Calculated properties

DFT (r2SCAN) predicts that GaCo2YCa (Imm2, #44) has a density of 5.744 g/cm³, a mean distance to the nearest neighbour of 2.571 Å, a lattice constant a of 3.959 Å, a lattice constant b of 5.350 Å, a lattice constant c of 8.642 Å and a mean distance from the Co site to its 10 nearest neighbours of 2.786 Å.
DFT (PBEsol) predicts that Sn2Sc2Ba2O (I4/mmm, #139) has a shear modulus (Hill average) of 28.92 GPa, a Young's modulus (Hill average) of 70.81 GPa, an elastic constant C11 of 89.57 GPa, an elastic constant C12 of 42.92 GPa, an elastic constant C13 of 19.25 GPa and an elastic constant C33 of 59.63 GPa.
SevenNet-l3i5 (machine-learned potential) gives Mn2Pd5Co (P3m1) a volume of 14.9 Å³ per atom.
PBE0 predicts that MgAl10O16 (R3m) (+1.6% uniaxial strain along [1-100], other dimensions held) has a theoretical smallest direct gap of 7.317 eV.
r2SCAN-L gives C4N5S3 (P-1) a density of states within about 0.4 eV of the Fermi level of 0.189 states/eV per atom.
DFT (r2SCAN) predicts that SnGeN2 (R-3m, #166) has a density of 6.707 g/cm³, a mean distance to the nearest neighbour of 1.965 Å, a lattice constant a of 3.230 Å, a lattice constant c of 18.03 Å and a mean distance from the Sn site to its 6 nearest neighbours of 2.169 Å.
DFT (LDA) gives IAtCl2 (P-1, #2) a hole mass (harmonic mean over directions) of 1.123 m_e.
TM predicts that Pt3Rh2 (R-3m, #166) has a volume of 14.5 Å³ per atom.
DFT (r2SCAN) predicts that Ni2LaMgP2 (P-3m1, #164) has a volume of 16.0 Å³ per atom.
MACE-MPA-0+D3(BJ) (machine-learned potential) gives COS (R3m, #160) (external pressure of 6 GPa) a volume of 17.1 Å³ per atom.
HSE06+D3(BJ) gives Sb2S7 (P-1, #2) ((001) in-plane biaxial strain of -3%, no out-of-plane cell relaxation) a theoretical smallest direct gap of 1.911 eV.
DFT (PBEsol) predicts that Ir4Nb3HfCa2 (C222, #21) has a volume of 20.5 Å³ per atom.
r2SCAN+rVV10 predicts that β-V2Mn2O7 (C2/m, #12) (-0.8% biaxial strain parallel to (001)) has a net magnetic moment of 0.91 μB per atom.
DFT (r2SCAN) predicts that Mo2Ta4ZrHfC6 (Pm, #6) (-0.75% biaxial strain parallel to (010)) has a density of states within about 0.4 eV of the Fermi level of 0.258 states/eV per atom, an energy relative to the unstrained cell of 2.516 meV/atom and a mean in-plane stress, positive in tension of -4.349 GPa.
MACE-MPA-0 (machine-learned potential) gives WTaO5 (C2/c, #15) a lowest optical phonon at the zone centre (negative if imaginary) of -32.79 cm⁻¹.
LAK gives La2Cu3ZnSn4 (P-4m2) (+1.5% biaxial strain in the (001) plane) a density of states within about 0.2 eV of the Fermi level of 0.251 states/eV per atom.
vdW-DF-C09 gives ZrPbLa2O6 (R3, #146) (remark: doubtful: it includes the strain energy of another functional's geometry) a formation energy of -3.25 eV per atom.
As measured, RuCr3 (Pm-3n) has a band gap of 0 eV (Cr3Si type, a metal, no gap). GAM predicts that A15 RuCr3 (Pm-3n, #223) has a theoretical band gap of 0.00 eV.
hybrid DFT (HSE06) predicts that PbPd5Sb (P4/mmm, #123) has a density of states within about 0.2 eV of the Fermi level of 0.285 states/eV per atom.
DFT (r2SCAN) gives Al2Ga3AsNP3 (C2221, #20) a lattice constant a of 5.312 Å, a lattice constant b of 26.09 Å, a lattice constant c of 5.312 Å, a density of 4.014 g/cm³, a mean distance to the nearest neighbour of 2.170 Å and a shortest distance from As to its first shell of neighbours of 2.445 Å.
DFT (PBEsol) predicts that VB3 (R-3m) (+0.8% uniaxial strain along [1-100]) has a density of states within about 0.2 eV of the Fermi level of 0.167 states/eV per atom, an energy relative to the unstrained cell of 0.802 meV/atom and a uniaxial stress, positive in tension of 4.301 GPa.
DFT (PBEsol) gives PbFeSr2O6 (I4/m, #87) (remark: not the ground state) a volume of 12.8 Å³ per atom.
DFT (PBEsol) predicts that LiLuSSe (C2/m, #12) (remark: doubtful) has a hole mass (harmonic mean over directions) of 0.445 m_e.
PBEsol+DMFT gives Al2TiLaO6 (P4/mmm, #123) a largest lasting moment of a d shell in the paramagnet of 0.985 μB and a largest instantaneous moment of a d shell of 1.272 μB.